First-principles data

We ran r2SCAN meta-GGA on Ba2Pd6Bi (C2/m) and found that its R at λ = 450 nm is 42 %, its R at λ = 550 nm is 44 %, its R at λ = 633 nm is 51 % and its R at λ = 650 nm is 51 %. We ran r2SCAN meta-GGA on Ca3Mg2Au4 (C2/m) and found that its Ca 3d PDOS at E_F (states/eV/Ca atom) is 0.46 and its Au 5d PDOS at E_F (states/eV/Au atom) is 0.040. We ran r2SCAN meta-GGA on TiWB (Fmmm) and found that its interband ε_2 at 3 eV is 19 and its interband ε_2 at 5 eV is 12. We ran r2SCAN meta-GGA on Na3NpO4(OH)2 (Fdd2) and found that its ΔE to next CB is 0.00 eV, its effective mass of holes is 10 m₀, its density of states effective mass of holes is 15 m₀, its valence band effective density of states N_v at 300 K is 1.5e+21 per cm³ and its energy offset between the first and second valence bands is 0.00 eV. We ran r2SCAN+U on CaCrF5 (P2_1/c) and found that its 3d orbital population per Cr atom (occupied states) is 3.8, its DOS-weighted average of E − E_VBM over occupied Cr 3d states is -2.21 eV, its 2p orbital population per F atom (occupied states) is 5.7 and its DOS-weighted average of E − E_VBM over occupied F 2p states is -3.69 eV. We ran r2SCAN+rVV10 on Sr6N3I2Cl (P-3m1) and found that its convex hull distance ΔE_hull is 4 meV/atom, its atomization energy per atom is 4.00 eV/atom, its mass density is 4.69 g/cm3 and its ΔH_f (incl. SOC) is -1.475 eV/atom. We ran r2SCAN+rVV10 on Sc4GeCl6 (Pbam) and found that its calculated band gap E_g is 0.00 eV. When Hf3Fe2Cu (P4/mmm) is calculated with r2SCAN meta-GGA, the D(E_F) with spin-orbit interaction is 0.66 per eV per atom and the E_coh (SOC) is 5.34 eV/atom. When PaS3 (P21/m) is calculated with r2SCAN+rVV10, the net μ_spin (SOC) is 0.30 μB per formula unit. We ran r2SCAN meta-GGA on ScPdP (Pnma) and found that its nearest-neighbour bond length d(Pd–P) is 2.44 Å and its nearest-neighbour bond length d(Sc–P) is 2.68 Å. We ran HSE06 hybrid DFT on CsLa2CuSeS3 (Cmcm) and found that its calculated direct gap E_g^dir is 1.92 eV and its calculated band gap including spin-orbit coupling is 1.85 eV. We ran r2SCAN meta-GGA on K2NaCdF6 (P2_1/c) and found that its Cd magnetic moment is 0.21 μ_B. We ran r2SCAN meta-GGA on Sc5Mg2Pt2In (P4/mbm) and found that its lightness (L*) is 76, its a* value is -2, its CIELAB b* is 2 and its CIE 1976 a,b chroma is 3. We ran r2SCAN meta-GGA on SrAgIn11 (C2/m) and found that its unscreened intraband plasma energy is 4.96 eV, its smallest principal value of unscreened ħω_p is 4.76 eV, its lowest volume plasmon energy E_p is 10.81 eV, its plasmonic quality factor −ε_1/ε_2 at 633 nm is 1.3, its solar energy absorption of an opaque layer is 18 % and its visible light transmission (VLT) through a 10 nm film is 14 %. We ran r2SCAN meta-GGA on Rh2TiGa (Fm-3m) and found that its plasma energy is 3.55 eV, its √⟨v_F²⟩ is 3.05 ×10⁵ m/s and its λ × ρ_0 is 12.6 ×10⁻¹⁶ Ω m². When Au6InO8Cl (Fm-3m) is calculated with r2SCAN meta-GGA, the real part of the relative permittivity at 633 nm is 3.8 and the absorptive part ε_2 of the complex permittivity for 633 nm light is 1.9. We ran r2SCAN shifted to the HSE06 gap on AcNbO4 (I4_1/a) and found that its refractive index for 589 nm light polarised normal to the c axis is 2.05 and its index of refraction along c at a wavelength of 589 nm is 2.00. When Bi2HgO4 (C2/m) is calculated with r2SCAN+rVV10 shifted to the HSE06 gap, the long-wavelength index of refraction is 2.39, the optical permittivity ε_opt is 5.72, the refractive index at 589 nm is 2.51, the Δn (long-wavelength limit) is 0.122, the birefringence at 589 nm is 0.161 and the Abbe coefficient is 15. We ran r2SCAN meta-GGA on Y2AgAl3 (Fmmm) and found that its ⟨q_Bader⟩(Y) is 1.56 e, its ⟨q_Bader⟩(Ag) is -1.76 e and its ⟨q_Bader⟩(Al) is -0.46 e. We ran r2SCAN+U on Mn3OF5 (C2/m) and found that its convex hull distance ΔE_hull is 40 meV/atom and its mass density is 4.18 g/cm3. We ran r2SCAN+U on Sr3Mn2UO9 (P-3m1) and found that its Mn magnetic moment is 3.47 μ_B and its U magnetic moment is 0.17 μ_B. We ran r2SCAN+rVV10 on LaScAs (P4/nmm) and found that its 4s orbital population per As atom (occupied states) is 1.5, its occupied As 4s band center relative to the Fermi level is -11.12 eV, its 4p orbital population per As atom (occupied states) is 3.8 and its occupied As 4p band center relative to the Fermi level is -3.25 eV. We ran r2SCAN meta-GGA on Zr4AlGeC2 (P-6m2) and found that its plasma energy is 3.89 eV, its √⟨v_F²⟩ is 5.31 ×10⁵ m/s, its λ × ρ_0 is 17.8 ×10⁻¹⁶ Ω m², its lowest free-carrier plasma energy is 3.04 eV, its maximum plasma frequency is 4.25 eV and its ρλ product along the best axis is 15.6 ×10⁻¹⁶ Ω m². We ran r2SCAN meta-GGA on YPd4In3 (P4/mmm) and found that its mean atomic volume is 18.4 A^3/atom.